compound & symmetry & case & functional & remark & result \\
\hline
triclinic In2 Se3 Te1 Zn1 & #1 & - & r2SCAN + spin-orbit coupling & - & intrinsic carrier conc. (T = 600 K) 1.5e+14 cm⁻³; intrinsic carrier conc. (T = 900 K) 1.5e+16 cm⁻³ \\
triclinic barium nickel pyrophosphate (BaNiP$_2$O$_7$) & #2 & - & r2SCAN+U & - & u$_{rms}$(Ba) along a at 298 K 0.095 Å; rms displacement of Ba along the b axis at 298 K 0.093 Å; root-mean-square displacement of barium along the c axis at 298 K 0.086 Å; u$_{rms}$(Ni) along a at 298 K 0.072 Å; rms displacement of Ni along the b axis at 298 K 0.101 Å; root-mean-square displacement of nickel along the c axis at 298 K 0.080 Å \\
monoclinic Ca2 Ga1 Ge1 N1 & #11 & - & r²SCAN & - & calculated E$_g$^dir 0.95 eV \\
orthorhombic In2 P4 Sr3 & #58 & CB electrons & r2SCAN + spin-orbit coupling & The undoped crystal's own electrons and holes change the coefficient by 10 μV/K or more up to 10¹⁸ per cm³ at 900 K, and the second set's often at heavier doping and lower temperature too. Those values hang on the gap, and on giving electrons and holes the same relaxation time. r2SCAN usually makes a gap too narrow. HSE06 gives these bands a gap of 1.33 eV & S at carrier concentration 1e+18 cm⁻³ and T = 300 K -304 μV K⁻¹; S at carrier concentration 1e+19 cm⁻³ and T = 300 K -153 μV K⁻¹; S at carrier concentration 1e+20 cm⁻³ and T = 300 K -108 μV K⁻¹; S at carrier concentration 1e+21 cm⁻³ and T = 300 K -15 μV K⁻¹ \\
DyVO4 & I41/amd & electrons & HSE06 & - & S at carrier concentration 1e+18 cm⁻³ and T = 900 K -652 μV K⁻¹; S at carrier concentration 1e+19 cm⁻³ and T = 900 K -454 μV K⁻¹; S at carrier concentration 1e+20 cm⁻³ and T = 900 K -260 μV K⁻¹; S at carrier concentration 1e+21 cm⁻³ and T = 900 K -98 μV K⁻¹ \\
triclinic Ag1 Ga1 S5 Zn3 & #1 & - & r²SCAN & signs depend on the cell's orientation & nonlinear optical coefficient d$_{11}$ -14.5 pm/V; nonlinear optical coefficient d$_{13}$ 5.30 pm/V; nonlinear optical coefficient d$_{12}$ 5.06 pm/V; nonlinear optical coefficient d$_{22}$ -1.69 pm/V; nonlinear optical coefficient d$_{32}$ 1.52 pm/V; nonlinear optical coefficient d$_{23}$ -0.82 pm/V \\
MgPdF6 & P-31c & at 300 K & r²SCAN & - & κ$_L$ 7.6 W/(m·K); monoisotopic lattice thermal conductivity 7.6 W/(m·K); lattice thermal conductivity at a grain size of 100 nm 5.4 W/(m·K); lattice thermal diffusivity 2.7 mm²/s; heat capacity at constant volume (C$_v$) 2.82 MJ/(m³ K); anharmonic phonon linewidth as a percentage of phonon frequency (weighted by heat capacity) 1.7 \\
orthorhombic Ca4 Ga3 Pt1 & #25 & - & r²SCAN & - & electrical resistivity along the a axis at 300 K 30 μΩ·cm; 300 K resistivity in the b direction 38 μΩ·cm; electrical resistivity along the c axis at 300 K 140 μΩ·cm \\
In2AlN3 & Cmc21 & - & r²SCAN & - & highest polar LO phonon frequency 753 cm^-1 \\
tetragonal Cd3 Mg2 Se5 & #119 & - & r2SCAN + spin-orbit coupling & - & undoped Seebeck coefficient at 900 K in the density-of-states scattering model -962 μV K⁻¹ \\
tetragonal As4 Si1 Sn1 Zn2 & #82 & - & r²SCAN & - & temperature coefficient of the valence band edge at 300 K (fixed lattice) 0.13 meV/K; fixed-lattice zero-point renormalisation of the valence band edge 19 meV; VBM renormalization at 300 K without thermal expansion 47 meV \\
triclinic Ba1 La1 Mn1 Nb1 O6 & #1 & - & r2SCAN+U and HSE06 & signs depend on the cell's orientation & piezoelectric charge constant (d$_{21}$) -3.2 pC/N; piezoelectric charge constant (d$_{22}$) 6.6 pC/N; piezoelectric charge constant (d$_{23}$) 0.4 pC/N; piezoelectric charge constant (d$_{24}$) -4.6 pC/N; piezoelectric charge constant (d$_{25}$) -0.5 pC/N; piezoelectric charge constant (d$_{26}$) 0.4 pC/N \\
cubic barium hexaboride (BaB$_6$) & #221 & - & r2SCAN + spin-orbit coupling & The undoped crystal's own electrons and holes change the coefficient by 10 μV/K or more up to 10¹⁹ per cm³ at 300 K, up to 10²⁰ at 600 K and up to 10²⁰ at 900 K, and the second set's often at heavier doping and lower temperature too. Those values, of which some even have their sign reversed, hang on the gap, and on giving electrons and holes the same relaxation time. r2SCAN usually makes a gap too narrow. HSE06 gives these bands a gap of 0.40 eV & intrinsic carrier conc. (T = 300 K) 8.4e+18 cm⁻³; intrinsic carrier conc. (T = 600 K) 3.2e+19 cm⁻³; intrinsic carrier conc. (T = 900 K) 7e+19 cm⁻³ \\
monoclinic Hg1 Se2 Zn1 & #8 & - & r2SCAN+rVV10 & - & F$_{vib}$(50 K) 21 meV atom⁻¹; F$_{vib}$(100 K) 14 meV atom⁻¹; F$_{vib}$(200 K) -15 meV atom⁻¹; F$_{vib}$(298 K) -55 meV atom⁻¹; F$_{vib}$(600 K) -222 meV atom⁻¹; F$_{vib}$(1000 K) -503 meV atom⁻¹ \\
monoclinic Lu2 O4 & #12 & CB electrons & HSE06 + spin-orbit coupling & - & S at carrier concentration 1e+18 cm⁻³ and T = 900 K -831 μV K⁻¹; S at carrier concentration 1e+19 cm⁻³ and T = 900 K -632 μV K⁻¹; S at carrier concentration 1e+20 cm⁻³ and T = 900 K -434 μV K⁻¹; S at carrier concentration 1e+21 cm⁻³ and T = 900 K -236 μV K⁻¹ \\
orthorhombic B1 Be2 H1 O4 & #61 & CB electrons & HSE06 + spin-orbit coupling & - & S at carrier concentration 1e+18 cm⁻³ and T = 600 K -504 μV K⁻¹; S at carrier concentration 1e+19 cm⁻³ and T = 600 K -308 μV K⁻¹; S at carrier concentration 1e+20 cm⁻³ and T = 600 K -134 μV K⁻¹ \\